Calculated properties

## Ti5Ni2Ge (I4/mcm)
DFT-r2SCAN results
reflectance (450 nm): 54 %
reflectance (550 nm): 49 %
reflectance (633 nm): 50 %
reflectance (650 nm): 50 %

## ThSi2 (I41/amd)
DFT-r2SCAN results
mean Bader charge (Th): 1.66 e
mean Bader charge (Si): -0.83 e

## Zr2AuN (Cmcm)
DFT-r2SCAN results
elastic constant (C11): 310 GPa
elastic constant (C12): 93.6 GPa
elastic constant (C13): 109 GPa
elastic constant (C22): 306 GPa
elastic constant (C23): 135 GPa
elastic constant (C33): 334 GPa

## Cs2PdBrCl3 (Amm2)
r²SCAN+rVV10 results
electrons per atom (filled shells, Cl 3p): 5.6
band centre from the valence band top (filled shells, Cl 3p): -2.14 eV